Computed values

r²SCAN+U shifted to the HSE06 gap gives Ba3MnTa4O15 [P4/mbm, No. 127] a refractive index perpendicular to the c axis at 589 nm of 2.24 and a refractive index n in the crystallographic c direction at λ = 589 nm of 2.39.
DFT-r2SCAN predicts that Eu3TiO6 [Cmc21] has a resistivity–mean free path product along the worst axis of 387 ×10⁻¹⁶ Ω m² and a degree of spin polarization of the current of 100 %.
DFT-r2SCAN predicts that BiCuO2 [R-3m, No. 166] has an electric field gradient Vzz at Bi of 17.5 ×10²¹ V/m², an EFG asymmetry (Bi) of 0.00, a size of the Bi NMR quadrupolar coupling CQ of 179 MHz, a highest Bi NQR frequency of 29.8 MHz, an electric field gradient Vzz at Cu of -9.27 ×10²¹ V/m² and an EFG asymmetry (Cu) of 0.00.
DFT-r2SCAN gives Sc4NbRu5 [P4/mmm, No. 123] a volume-normalised absorption cross-section of a small spherical particle in water over 400–700 nm of 12 μm²/μm³ and a volume-normalised absorption cross-section of a small spherical particle in water over 700–1350 nm of 6.9 μm²/μm³.
DFT-r2SCAN predicts that YScIr2Ge4 [Immm, No. 71] has an imaginary part of the interband dielectric function at 3 eV of 16 and an imaginary part of the interband dielectric function at 5 eV of 9.9.
DFT-r2SCAN predicts that ordered Mn2Ga0.5Al2.5 [C2/m, No. 12] (remark: metallic, and in good metals electrons carry most of the heat) has a bulk modulus divided by modulus of rigidity of 1.36, a speed of longitudinal sound waves of 6.25 km s⁻¹, a shear wave velocity of 3.81 km s⁻¹, a mean sound speed of 4.21 km s⁻¹, a Debye temp. of 507 K and a κph,min of 1.3 W/m·K.
DFT-HSE06 predicts that La3MoO7 [Pmn2_1, No. 31] has a computed minimum direct band gap of 1.62 eV.
DFT-r2SCAN predicts that Pt5InBi [P4/mmm, No. 123] has a volume-normalised absorption cross-section of a small spherical particle in water over 400–700 nm of 14 μm²/μm³ and a volume-normalised absorption cross-section of a small spherical particle in water over 700–1350 nm of 3.0 μm²/μm³.
DFT-r2SCAN gives ScHf4TaGe4 [P4/m] a magnetization M of 0.1 μB per atom.
r²SCAN+rVV10 gives C13H12N4O2 [P-1, No. 2] an average partial charge on carbon by Bader partitioning of 0.45 e, an average partial charge on hydrogen by Bader partitioning of 0.15 e, an average partial charge on oxygen by Bader partitioning of -1.20 e and an average partial charge on nitrogen by Bader partitioning of -1.31 e.
r²SCAN+rVV10 gives C7H8ClNO3S [Cc] a distance between the nearest hydrogen and nitrogen atoms of 1.04 angstrom, a distance between the nearest carbon and hydrogen atoms of 1.08 angstrom, a nearest-neighbour C–C distance of 1.38 angstrom, a distance between the nearest oxygen and sulfur atoms of 1.46 angstrom and a distance between the nearest carbon and chlorine atoms of 1.74 angstrom.
r²SCAN+U gives RbUCl5 [C2/c, No. 15] an average volume per atom of 36 Å3/atom.
DFT-r2SCAN predicts that Cu2AgAu3 [P4/mmm, No. 123] has a volume-normalised absorption cross-section of a small spherical particle in water over 400–700 nm of 31 μm²/μm³ and a volume-normalised absorption cross-section of a small spherical particle in water over 700–1350 nm of 1.1 μm²/μm³.
DFT-r2SCAN predicts that NaNdCu2F8 [I422, No. 97] has an E_form of -2.9 eV per atom.
DFT-r2SCAN predicts that Sr3Ac2UN6 [C2/m] has a distance between the nearest uranium and nitrogen atoms of 2.25 angstrom, a distance between the nearest strontium and nitrogen atoms of 2.62 angstrom and a distance between the nearest actinium and nitrogen atoms of 2.67 angstrom.
DFT-r2SCAN predicts that Fe4Pd15Cu [P4/mmm, No. 123] has an average partial charge on iron by Bader partitioning of 0.85 e, an average partial charge on palladium by Bader partitioning of -0.25 e and an average partial charge on copper by Bader partitioning of 0.28 e.
DFT-r2SCAN predicts that Y6CrSi2S14 [P1, No. 1] has an elastic tensor component C11 of 84.0 GPa, an elastic tensor component C12 of 58.8 GPa, an elastic tensor component C13 of 57.4 GPa, an elastic tensor component C22 of 125 GPa, an elastic tensor component C23 of 43.4 GPa and an elastic tensor component C33 of 122 GPa.
DFT-r2SCAN gives Sc2MgNi3 [P4/mmm] a resistivity–mean free path product along the worst axis of 9.68 ×10⁻¹⁶ Ω m².
GW (G0W0 from r²SCAN) predicts that Mg2HfO4 [C2/m, No. 12] has a computed energy gap of 6.5 eV.
r²SCAN+rVV10 predicts that C20H22F4O6S2 [C2, No. 5] has an occupation n_3p per S atom of 1.5, a normalized first moment of the occupied S 3p projected density of states about the VBM of -6.69 eV, an occupation n_2p per F atom of 5.3 and a normalized first moment of the occupied F 2p projected density of states about the VBM of -4.12 eV.
r²SCAN+rVV10 gives Nb2IrS6 [C2/m, No. 12] (remark: metallic, and in good metals electrons carry most of the heat) a bulk modulus divided by modulus of rigidity of 1.73, a speed of longitudinal sound waves of 3.89 km s⁻¹, a shear wave velocity of 2.23 km s⁻¹, a mean sound speed of 2.47 km s⁻¹, a Debye temp. of 273 K and a κph,min of 0.64 W/m·K.
DFT-r2SCAN gives Ti3NbMn [C2/m] an average partial charge on titanium by Bader partitioning of 0.55 e, an average partial charge on niobium by Bader partitioning of -0.46 e and an average partial charge on manganese by Bader partitioning of -1.19 e.
r²SCAN+rVV10 gives NaAsI3 [C2/m, No. 12] an energy above the ground-state hull of 54 meV/atom, a cohesive energy of the solid of 2.35 eV per atom, a volumetric mass density of 4.05 g/cm3 and a ΔEf with SOC of -0.631 eV per atom.
r²SCAN+rVV10 gives KIrP [P4/nmm] a visible light transmittance of a 10 nm film of 60 %, a width of the hyperbolic region of 0.37 eV and a mean interband ε″ (800–2500 nm) of 9.2.